DFT results

We ran DFT-r2SCAN on Ti4Mn3Fe (Im-3m, cubic) and found that its shear modulus is 52 GPa and its Young's modulus is 122 GPa.